Calculated properties

Task: estimate the PBEsol result for LaYCu2O6 in R32 (remark: doubtful: the cell and its end members may not have kept one structure).
Answer: enthalpy of mixing ΔH_mix from the R3̄c end members LaCuO₃ and YCuO₃ 10.18 meV/atom